DFT results

According to r2SCAN on HSE06 geometries, a germanium substitutional on nitrogen (GeN) in AlN (charge +2, spin 3/2, about C3v symmetry, nucleus: N with 4 Al at 1.84 to 1.90 Å, 3.37 Å from the atom with the most spin, mean of 3 alike) (remark: in a test radical the isotropic part was over 25% off the all-electron value) has an a_iso(¹⁴N) of 2.86 MHz and a ¹⁴N dipolar HFCC A_dip (A∥ = A_iso + 2A_dip) of 0.97 MHz.

According to r2SCAN on HSE06 geometries, Fe on Ga's site next to interstitial H in wurtzite GaN in P63mc (charge +1, spin 5/2, about C3v symmetry, nucleus: N with 4 Ga at 2.01 to 2.08 Å and 1 Fe at 2.21 Å, 2.21 Å from the atom with the most spin) (remark: in a test radical the isotropic part was over 25% off the all-electron value) has an a_iso(¹⁴N) of 7.43 MHz and a ¹⁴N dipolar HFCC A_dip (A∥ = A_iso + 2A_dip) of 1.01 MHz.

At the DD-PBE0 on HSE06 geometries level, a phosphorus substitutional on silicon (PSi) in sinoite (Si2N2O) (charge -2, spin 1/2, about C1 symmetry, nucleus: N with 2 Si at 1.63 Å, 2.68 Å from the atom with the most spin) (remark: this charge is never the stable one) shows an a_iso(¹⁴N) of 26.6 MHz, a ¹⁴N dipolar HFCC A_dip (A∥ = A_iso + 2A_dip) of 3.79 MHz, a ¹⁴N nuclear quadrupole coupling constant of 1.07 MHz and an integrated spin magnetization in the atom's Voronoi volume of 0.082 electrons.

At the DD-PBE0 on HSE06 geometries level, the vacancy–boron complex (VN–BSi) in β-Si3N4 (charge -1, spin 1/2, on the N site with 3 Si at a mean 1.73 Å, about Cs symmetry, nucleus: N with 3 Si at 1.70 to 1.83 Å, 1.83 Å from the atom with the most spin) (remark: this charge is never the stable one) shows an a_iso(¹⁴N) of 57.8 MHz, a ¹⁴N dipolar HFCC A_dip (A∥ = A_iso + 2A_dip) of 3.28 MHz, a ¹⁴N nuclear quadrupole coupling constant of -2.33 MHz and an integrated spin magnetization in the atom's Voronoi volume of 0.089 electrons.